Simulation summary

crystal; space group; case; method; remark; result
the reaction Ru(CH2CHCHCH2)(CO)3* → Ru(CO)3* + CH2CHCHCH2* on Ru(0001) precovered with 10.1 H per nm²; -; 1.59 nm² cell; harmonic transition-state theory on optB88-vdW//rev-vdW-DF2; "the same calculation in rev-vdW-DF2 missed its lab check on clean surfaces' barriers; the barrier may be too high, as the path starts above the reactants' lowest state; the search may have missed a lower arrangement of the layer; no saddle was found on the path; may be too fast, as any rise to the separated fragments isn't counted"; log10 of the reactive sticking coefficient at 300 °C, neglecting site blocking by the layer 0.0
AuAl2; Fm-3m; free-standing wire, 0.47 nm across and running along [110],, wire stoichiometry Al3Au, 4 atoms in the 1D unit cell; r2SCAN; partly reconstructed from the ideal cut; "mean change in bond length after relaxation, relative to the as-cut structure -7.0 %; maximum internuclear distance across the wire 3.9 Å"
dimerized Ge(100)-(2×1) slab with one Ge–SH and one Ge–H bond per dimer (all Ge–SH on the same side of the row); -; band of the Ge-S stretch of SH bonded to Ge (3 modes per cell) at the reacting site before the step S-H* + Hf(NMe2)4 → S-Hf(NMe2)3* + HNMe2, computational cell 1.3 nm² in area; r²SCAN+rVV10; -; "mean bond distance of the stretching bonds 2.248 Å; longitudinal interatomic force constant (Cartesian IFC) of the bond 10.1 eV/Å²"
SiH2(NHtBu)2 adsorbed on bare Cu2O(111); -; adsorbed without dissociation, 0.81/nm²; rev-vdW-DF2//r²SCAN+rVV10; "not checked against measurements; at best metastable, as a reacted form is lower in r2SCAN+rVV10"; E_slab+ads − E_slab − E_ads,free -1.68 eV
α-Al2O3; R-3c; Y-Cl pair (Y_Al–Cl_O), charge 0, spin 1/2, about C1 symmetry, nucleus: Al with 6 O at 1.83 to 2.02 Å, 2.89 Å from the atom with the most spin; HSE06; this charge is never the stable one; "Voronoi spin population of the atom 0.008 electrons; net s-electron spin within the atom's projector augmented-wave sphere 0.002 electrons; integrated d spin density inside the atomic PAW sphere 0.003 electrons"
InGaZnO4; P2/m; Al on Ga's site next to a vacancy of Ga, with its cations ordered, net spin 0 μB at charge -1 and 1 μB at charge -2, in a metastable form at charge -1; r2SCAN; "one charge is never the lowest (negative U); a lower electronic state was found; less sure for a partly filled level; such energies were too low in their lab check"; "E_em^vert (e⁻ capture, initial q = -1) 1.05 eV; Franck-Condon photoionization energy for hole release from charge -1 0.74 eV"
reaction IrF2* + H* → IrF* + HF* on Si-terminated IrSi(011) (axes b < a < c) precovered with 10.2 F per nm²; -; slab area 1.57 × 10⁻¹⁴ cm² per cell; harmonic transition-state theory on rev-vdW-DF2; "this method missed its lab check on clean surfaces' barriers; the surface itself rearranges; the layer rearranges into a lower form than its reference; an adsorbed state may be short-lived; the layer has a lower arrangement that the search missed; the search may have missed a lower arrangement of the layer; may include a further rebuilding of the surface"; "log10 of the forward rate constant in s⁻¹ at 200 °C, per site at unit coverages 5.6; log10 of the forward rate constant in s⁻¹ at 300 °C, per site at unit coverages 7.2; log10 of the forward rate constant in s⁻¹ at 400 °C, per site at unit coverages 8.4"
interstitial H near the interface of orthorhombic HfO2(100) on amorphous Al2O3; -; 0.2 Å into the amorphous Al2O3 from interface 1, bonded to 1 O at charge +1, bonded to 2 Al at charge -1; r2SCAN; "one site in one model; shallow levels aren't counted; its depth differs with its charge"; "thermodynamically stable charge state at E_F = E_VBM of orthorhombic HfO2 1 e; most stable charge state for E_F at the conduction band minimum of orthorhombic HfO2 -1 e"
amorphous indium gallium zinc oxide with an atomic ratio of In:Ga:Zn = 3:2:1; -; "O atom (bonded to 2 In and 1 Ga; 3.01 Å from the defect) at an O vacancy (charge 0; the missing O was bonded to 1 In and 2 Ga; nearest metals Ga at 1.5 Å, Ga at 1.7 Å, In at 2.7 Å, Ga at 3.3 Å and Zn at 3.6 Å)"; r2SCAN; "not checked against measurements; a learned potential made the glass; with the core hole its sign may differ"; "initial-state O 1s core-level shift (CLS) from the mean O binding energy in the defect-free film -0.27 eV; initial-state O 1s core-level binding energy shift relative to the same atom in the defect-free structure -0.12 eV"
lone calcium (Ca) atom on free-standing monolayer h-BN with a six-atom vacancy cluster forming one ring; -; at the site where it adsorbs; r²SCAN+rVV10; this method missed its lab check; distance of the atom from the monolayer mid-plane 0.00 Å
amorphous indium gallium zinc oxide with an atomic ratio of In:Ga:Zn = 1:3:2; -; "O atom (bonded to 1 In and 3 Zn; to 1 In and 2 Zn without the defect; 3.14 Å from the defect) at an O vacancy (charge 0; the missing O was bonded to 2 In and 2 Zn; nearest metals Zn at 1.4 Å, In at 1.8 Å, Zn at 2.3 Å, In at 3.1 Å and Zn at 3.2 Å)"; HSE06 on r²SCAN geometries; "such values missed their lab check; a learned potential made the glass"; NQCC C_Q for ¹⁷O -3.40 MHz
a-GaZnO (Ga:Zn = 1:1); -; O atom (bonded to 1 Ga and 2 Zn at 1.81 to 1.98 Å) (the higher in coupling of 2 such), defect-free, melt-quenched sample 5; HSE06 on r²SCAN geometries; "such values missed their lab check; a learned potential made the glass"; NQCC C_Q for ¹⁷O 5.43 MHz
a bilayer of ZrSSe (Se-Zr-S from the bottom) on SnS2 in AbC BaC stacking; -; sites lettered from the bottom, anions in capitals, strained to a common lattice; r²SCAN+rVV10; not checked against measurements; "valence band maximum at the Γ point with respect to the top-surface vacuum level -6.143 eV; contribution of layer 1 from the bottom to the valence band maximum 0.00 %; contribution of layer 2 from the bottom to the valence band maximum 100 %; M-point conduction-band minimum (CBM) measured from the upper-surface vacuum level -5.246 eV; CBM weight on layer 1 from the bottom 94 %; CBM weight on layer 2 from the bottom 6 %"
4H-SiC; -; F-As pair (F_C–As_Si), 4H polytype, charge +1, spin 1/2, on the hexagonal site of Si and the quasi-cubic site of C, about C1 symmetry, nucleus: Si with 4 C at 1.88 to 1.90 Å, 3.11 Å from the atom with the most spin; HSE06; the isotropic part lacks core polarization; "²⁹Si isotropic hyperfine coupling constant -26.5 MHz; ²⁹Si anisotropic hyperfine parameter b (with A∥ = a + 2b) -2.03 MHz"
wurtzite GaN; P63mc; Mg on Ga's site next to Mn on Ga's site, charge 0, spin 3/2, about Cs symmetry, nucleus: Ga with 4 N at 1.94 to 1.95 Å, 3.22 Å from the atom with the most spin, mean of 2 alike; r²SCAN on HSE06 geometries; "the isotropic part lacks core polarization; in a test radical the isotropic part was over 25% off the all-electron value"; "gallium-69 contact hyperfine constant 22.5 MHz; dipolar hyperfine coupling T(⁶⁹Ga) (A∥ = A_iso + 2T) 1.74 MHz"
a free-standing (112) film of 8 cation layers cut from tetragonal (P42/nmc) ZrO2; -; indexed on a 3.6 × 3.6 × 5.2 Å cell, with 3 NH3 taken up on each face per 37 Å² cell; r²SCAN+rVV10; "not checked against measurements; the bare film is only metastable; it may have no barrier to the lower form; only metastable"; ΔE per adsorbed NH3 with respect to the clean film (negative when adsorption is favored) -1.146 eV
OsAl; Pm-3m; suspended (110)-oriented film, 4.03 nm in thickness,, decomposed using atomic-sphere projections, conduction along [001] at 300 K, film of 19 atomic planes; r2SCAN; -; "fraction of the ballistic conductance carried by layer 13 from the top (Al/Os) 5.1 %; fraction of the ballistic conductance carried by layer 14 from the top (Al/Os) 5.2 %; fraction of the ballistic conductance carried by layer 15 from the top (Al/Os) 5.2 %; fraction of the ballistic conductance carried by layer 16 from the top (Al/Os) 5.0 %; fraction of the ballistic conductance carried by layer 17 from the top (Al/Os) 4.6 %; fraction of the ballistic conductance carried by layer 18 from the top (Al/Os) 5.6 %"
thermal ALD of Cu on Cu(111) from [Cu(iPr-amd)]2, then Zn(C2H5)2; -; doses: 10 Pa for 2 s then 100 Pa for 10 s, with 5 s purges, iPr-amd: N,N'-diisopropylacetamidinate; a mean-field microkinetic model on rev-vdW-DF2 (worse than guessing on published processes); "this model missed its lab check; the precursor already loosens a ligand as it lands; the model has no sink for the precursor's carbon, so any that stays limits growth; unlimited, CVD-like growth from an endless supply of gas"; "net Cu deposition per ALD cycle at 200 °C 250 atoms/nm²; net Cu deposition per ALD cycle at 300 °C 4300 atoms/nm²"
solid Mn(C10H27Si3)(C9H21Si2) (C10H27Si3 has SMILES C[Si](C)(C)[C-]([Si](C)(C)C)[Si](C)(C)C, C9H21Si2 has SMILES C[Si](C)(C)C=C[CH-][Si](C)(C)C); -; 2 formula units per primitive cell of the P-1 molecular crystal; r²SCAN+rVV10//rev-vdW-DF2; "the same calculation in rev-vdW-DF2 missed its lab check on differences between like compounds; melting and decomposition are ignored"; "log10 vapour pressure (Pa) at 25 °C -5.5; log10 vapour pressure (Pa) at 125 °C 0.4; log10 vapour pressure (Pa) at 175 °C 2.4; log10 vapour pressure (Pa) at 225 °C 3.9; temperature giving 1 Torr saturation vapor pressure over the solid 441 K"
reaction Ta((CH3)3CN)(N(CH3)2)3* → Ta(CH3C(CH2)(CH3)N)(N(CH3)2)3* + H* on N-terminated ε-TaN(10-11); -; -; rev-vdW-DF2; -; "d_TS(C-H), breaking bond 1.46 Å; abs(ν_imag) at the TS, rigid slab 1010 cm^-1; transition-state net Bader charge of the adsorbate -0.52 e; ZPE difference between transition state and initial state -0.21 eV"
gaseous SnMe2F; -; name: fluorodimethyltin; binary-encounter-Bethe (BEB) theory on G0W0 levels//ωB97X-D3(BJ); not checked against measurements; electron energy at the ionization cross section maximum 73 eV
Al(CH3)2 on Al/Ni-terminated NiAl(110) with 1.2 iPr-dad nm⁻² preadsorbed; -; 1.64 nm² cell, iPr-dad: 1,4-diisopropyl-1,4-diazabutadiene; rev-vdW-DF2; "this method missed its lab check on clean surfaces; the clean surface's cell may differ in width"; change in adsorption energy relative to the clean surface (positive = weaker binding) -0.11 eV
a single Mg adatom at a close-packed step of Au(100); -; -; RPBE; -; E(step foot) − E(terrace) -0.224 eV
amorphous indium gallium zinc oxide with an atomic ratio of In:Ga:Zn = 2:3:1; -; "Zn atom (neighbours O at 1.94, 1.99, 2.02 and 2.08 Å; nearest metal Ga at 3.08 Å; 3.8 Å from the defect) at an O vacancy (charge +2; the missing O was bonded to 1 In, 2 Ga and 1 Zn; nearest metals In at 2.0 Å, Ga at 2.0 Å, Zn at 2.2 Å, Ga at 2.4 Å and Ga at 3.4 Å)"; HSE06 ΔSCF on r²SCAN geometries; "not checked against measurements; a learned potential made the glass; includes a lasting rearrangement of the glass; without the cell's charged background, about 0.2 eV higher per unit of positive charge"; Zn 2p chemical shift in binding energy, referenced to the average of all Zn sites in the defect-free film 0.15 eV
reaction TiO(CH3CH(CH3)O)3* → TiO(CH3CH(CH3)O)2* + CH3CH(CH3)O* on N/Ti-terminated TiN(100); -; -; optB88-vdW//rev-vdW-DF2; the same calculation in rev-vdW-DF2 missed its lab check; forward activation barrier from the adsorbed reactant 1.42 eV
InN(000-1):H; -; reaction H(g) + H* → H2(g) (abstraction by a radical) at a surface N atom, three out of four top-layer atoms carry H, 1.30 nm² simulation cell; RPBE//r²SCAN+rVV10; "r2SCAN+rVV10 missed its lab check on barriers; a lower path may exist"; "ΔE‡ (from the adsorbed state) 0.18 eV; ΔE‡ measured from the infinitely separated reactants 0.23 eV; reverse barrier from the adsorbed products 0.25 eV; overall reaction barrier, maximum energy rise from any state to a subsequent state, including product desorption 0.23 eV"
w-AlN; -; Li-Ca pair (Li_Al–Ca_Al), charge 0, spin 1/2, about C1 symmetry, nucleus: Ca with 5 N at 2.21 to 2.89 Å, part of the defect, 2.48 Å from the atom with the most spin; HSE06; the isotropic part lacks core polarization; "smallest-magnitude principal value of the ⁴³Ca hyperfine tensor -3.60 MHz; intermediate-magnitude principal value of the ⁴³Ca hyperfine tensor -3.63 MHz; ⁴³Ca principal hyperfine constant A_3 (largest in magnitude) -8.11 MHz"
second intermediate in the aqueous cleavage of the Si-O bond of Si(C6H5)(OH)2-OSiH3 (a cluster model of a low-k film or a silane's monolayer) by HF2⁻; -; "3 further explicit waters, etchant at 1 mol/L, associative path; at this point: adduct"; B3LYP-D4/C-PCM; -; "internuclear distance of the scissile Si–O bond to the leaving group 1.904 Å; Si–F distance to the incoming group 1.721 Å; bond angle between the newly attached and departing groups 175 degrees"
aqueous [Mg(C4H5O6)(H2O)5]⁺; -; "octahedral, singlet, ligand bound by 1 carboxyl O, protonated at alcohol O ×2 and carboxyl O; ligand, in any protonation state: L-tartrate"; ωB97M-V/SMD//B3LYP-D4 with no outer waters; -; "ε_HOMO -10.356 eV; LUMO energy (may be a diffuse state) 0.447 eV; ΔE_solv (continuum model) -377.5 kJ/mol; electric dipole moment μ (centre-of-mass origin) 21.65 D"
H-decorated V_O near the interface of SiO2 on relaxed (unstrained) Si0.25Ge0.75(001); -; a-SiO2 side of interface 1, d = 0.0 Å; HSE06; one site in one model; "net spin moment of the cell at charge +1 0.00 μB; shortest interatomic distance from the H atom to a bonded neighbour, Si, charge state +1 1.633 Å; IAO-based partial atomic charge on H at total charge +1 -0.21 e"
solid Sr(C14H23)2(thf) (C14H23 has SMILES CC(C)c1cc(C(C)C)c(C(C)C)[cH-]1); -; molecular crystal, space group C2/c, 2 formula units per primitive cell; r²SCAN-D4//rev-vdW-DF2; the same calculation in rev-vdW-DF2 missed its lab check on differences between like compounds; ΔH_subl at T = 298 K 153.6 kJ/mol
bond-breaking step that turns adsorbed CH3 into adsorbed CH2 plus hydrogen adatom on Al/Ru-terminated RuAl(110); -; -; rev-vdW-DF2; not checked against measurements; reaction energy for separately adsorbed reactants and products -0.27 eV